| Compound | Space group | System | Theory | First inflection of the O K edge with a whole hole [eV] | First peak of the O K edge with a whole hole [eV] | Cross-section at the first peak of the O K edge with a whole hole [Mb] | Tallest peak of the O K edge with a whole hole [eV] |
|---|---|---|---|---|---|---|---|
| xenotime-type holmium arsenate | - | element: O, hole: whole | r2SCAN, with a whole hole | 532.4 | 532.8 | 1.189 | 537.0 |
| rhombohedral yttrium oxyfluoride | - | element: O, hole: whole | r2SCAN, with a whole hole | 532.0 | 532.5 | 1.050 | 536.3 |
| Mg2Ge3O8 | C2/m | element: O, hole: whole | r2SCAN, with a whole hole | 533.5 | 534.1 | 1.371 | 534.1 |
| Co3AlO6 | R3 | element: O, hole: whole | r2SCAN, with a whole hole | 530.6 | 531.04 | 1.300 | 531.0 |
| zircon-type ScPO4 | I41/amd | element: O, hole: whole | r2SCAN, with a whole hole | 533.9 | 534.9 | 0.941 | 537.4 |
| DyNbO4 | I41/a | element: O, hole: whole | r2SCAN, with a whole hole | 531.4 | 531.8 | 0.889 | 533.9 |